Computed values

r2SCAN+U gives LaCuO$_3$ [C2/m] a density ρ of 5.92 g/cm^3 and a decomposition energy (negative if stable) of -8 meV atom⁻¹.
DFT (r2SCAN) predicts that Nb4Fe3Ge [Im-3m] has a ΔH$_f$ of -0.04 eV per atom.
DFT (r2SCAN) gives Ti5Co2Pd13 [P4/mmm] a density ρ of 10.04 g/cm^3, a decomposition energy (negative if stable) of 33 meV atom⁻¹, a cohesive energy of the solid of 4.87 eV per atom and a total density of states (TDOS) at E$_F$ of 0.27 per eV per atom.
AFQMC on the volume (against r2SCAN) predicts that BeWN$_2$ [R3m] has an auxiliary-field quantum Monte Carlo correction to the volume of -0.5 %.
derived from the RPA on the volume (on r2SCAN's orbitals) gives LaAlSi2 [P-3m1] a mass density ρ within the random phase approximation (RPA) of 4.28 g/cm^3.
r2SCAN+rVV10 predicts that AuIrO4 [P21/c] has a volume per atom of 10.9 Å^3/atom.
DFT (r2SCAN) predicts that Ti$_3$W$_2$B$_4$C$_3$ [P-6m2] has a volume per atom of 9.5 Å^3/atom.
r2SCAN+DMFT at 600 K with a fixed double counting, paramagnetic gives RhIn$_3$ [P4$_2$/mnm] an E$_g$ (DMFT, paramagnetic) of 0.0 eV, a mass enhancement m*/m from DFT+DMFT of 1.05, an electronic specific heat coefficient γ per formula unit from dynamical mean-field theory of 2.0 mJ/(mol K²), a highest DMFT-calculated instantaneous local moment along the quantization axis of 1.15 Bohr magnetons and a largest long-lived local moment along one axis in paramagnetic DMFT of 0.00 Bohr magnetons.
r2SCAN+rVV10 gives the (101) surface of MgHgSe2 [I-42d] an E$_{surf}$ of 0.55 J m-2.
DFT (r2SCAN) gives Fe$_2$AgGe [P-3] a volume per atom of 14.2 Å^3/atom.
DFT (r2SCAN) predicts that Y$_4$GaN$_5$ [Pca2$_1$] has a density ρ of 5.84 g/cm^3, a decomposition energy (negative if stable) of 76 meV atom⁻¹ and a cohesive energy of the solid of 5.95 eV per atom.
DFT (r2SCAN) predicts that MnFeAl$_2$ [I-4m2] has a spin-spiral energy gain over the lowest collinear state of 0.0 meV per magnetic atom, a twist rate of the spin spiral of 0 ° per nm, a spin-spiral turn angle between the closest neighbors that turn, measured from collinear alignment of 0.00 deg and a fraction of the spin-twist energy cost canceled by competing exchange interactions of 95 %.